Computed values

Within DFT (PBEsol), the neutral indium vacancy (Vac_In) in Nb-V-In compound NbV4In (F-43m, #216) (24-atom supercell) (remark: doubtful: the average over energy may be far from the value at the Fermi level itself, and can even change the other way) is found to have a density of states within about 0.4 eV of the Fermi energy of 1.314 states/eV per atom.
Pt substituting for V in V (Im-3m) (6.25% Pt) was studied in r2SCAN meta-GGA, where its density of states within about 0.4 eV of the Fermi energy equals 1.312 states/eV per atom.
Within DFT (PBEsol), the (100) facet of calcium platinum germanide (CaPtGe) (Imm2, #44) (8.6 Å thin film) is found to have a surface formation energy of 1.19 J/m².
A tungsten dopant on a molybdenum site (W_Mo) in vanadium molybdenum antimonide (VMoSb4) (Cm, #8) (1 in every 6 substituted) was studied in r²SCAN+SOC (remark: doubtful: it includes the strain energy of another functional's geometry), where its energy of substitution equals 0.78 eV.